Simulation summary

monoclinic ZrO2 (space group P21/c), Hg on Zr's site, charge -1, spin 1/2, about C1 symmetry, nucleus: O with 3 Zr at 2.05 to 2.16 Å, 2.68 Å from the atom with the most spin; HSE06 hybrid DFT (remark: this charge is never the stable one); spin-up minus spin-down p occupation in the atom's PAW sphere 0.022 electrons
α-Al2O3 (space group R-3c), C on O's site next to La on Al's site, charge +1, spin 1/2, about C1 symmetry, nucleus: O with 4 Al at 1.83 to 1.97 Å, 2.6 Å from the atom with the most spin; HSE06 hybrid DFT (remark: this charge is never the stable one); spin-up minus spin-down p occupation in the atom's PAW sphere 0.032 electrons